Computed values

[HSE06] gallium mononitride, nearest-neighbor F_N–Mn_Ga pair, charge +1, spin 5/2, about Cs symmetry, nucleus: Mn with 3 N at 2.02 to 2.03 Å and 1 F at 2.29 Å, part of the defect and with the most spin (remark: transition-metal guests' couplings missed their lab check; the orbital term is left out, and may be large): A_iso(⁵⁵Mn) = -61.0 MHz, axial hyperfine constant b(⁵⁵Mn) (A∥ = A_iso + 2b) = -4.83 MHz